First-principles data

Q: What does DFT (r2SCAN) give for Sn impurity in NiSi₂ (Fm3̄m, #225) (rich limits set by the pure elements or spontaneous vacancies, ignoring other compounds) (remark: this method missed its lab check; this route is in doubt)?
A: The equilibrium activation energy of diffusion by Si vacancies, from its most stable site (Ni-rich) is 1.00 eV and the equilibrium activation energy of diffusion by Si vacancies, from its most stable site (Si-rich) is 1.17 eV.